Calculated properties

When an O atom (neighbours Ga at 1.91 Å (which has 5 O), Zn at 1.98 Å (4 O), Zn at 2.06 Å (5 O), In at 2.08 Å (6 O); 3.38 Å from the defect) at an O vacancy (charge 0; the missing O was bonded to 2 In and 1 Zn; nearest metals In at 1.7 Å, Zn at 1.8 Å, In at 1.9 Å, In at 3.3 Å and Zn at 3.3 Å) in amorphous In-Ga-Zn oxide (In:Ga:Zn = 3:1:1) (1 eV broadening, energy scale calibrated to ZnO's measured peak) is calculated with r2SCAN with a full core hole (remark: such values missed their lab check; a learned potential made the glass; it may ionize in a larger cell; includes a lasting rearrangement of the glass), the X-ray absorption onset E_onset at the O K edge (0.25 Mb criterion) is 532.50 eV, the O K-edge absorption centroid position in the 528–548 eV window is 538.71 eV, the 1st peak energy in O K-XANES (of 2 peaks) is 535.6 eV and the energy position of oxygen K-edge XANES peak 2 of 2 is 537.3 eV. We ran r2SCAN with a full core hole on an O atom (neighbours Zn at 1.84 Å (which has 4 O), Ga at 1.91 Å (5 O), In at 2.15 Å (6 O)) in amorphous InGaZnO4 (defect-free, quenched sample 1, 1 eV broadening, energy scale calibrated to ZnO's measured peak) (remark: such values missed their lab check; a learned potential made the glass) and found that its X-ray absorption onset E_onset at the O K edge (0.25 Mb criterion) is 531.78 eV, its O K-edge absorption centroid position in the 528–548 eV window is 538.60 eV, its 1st peak energy in O K-XANES (of 4 peaks) is 534.1 eV, its energy position of oxygen K-edge XANES peak 2 of 4 is 535.7 eV, its position of the 3rd of 4 oxygen K-edge X-ray absorption peaks is 537.5 eV and its energy of the 4th of 4 peaks in the oxygen K-edge X-ray absorption spectrum is 539.3 eV.